First-principles data

η2-CuAl (C2/m), (010) surface, slab: large by BEEF-vdW, on RPBE's structures => BEEF-vdW chlorine adsorption energy E_ads -1.61 eV, adsorption energy ΔE_ads of OH calculated with the BEEF-vdW functional -1.65 eV, ΔΔE_ads(Cl − OH) from DFT with BEEF-vdW 0.047 eV
O1-NiO2 (P-3m1), Fe on Ni's site by the study of a defect (r2SCAN+rVV10, along one configuration coordinate) => defect luminescence FWHM at 300 K 0.14 eV
Np3Te4 (I-43d) by r2SCAN+rVV10 => heat of formation -1.35 eV per atom
Cs₂NaGdCl₆ double perovskite(100) by r2SCAN => surface energy γ 0.23 J/m^2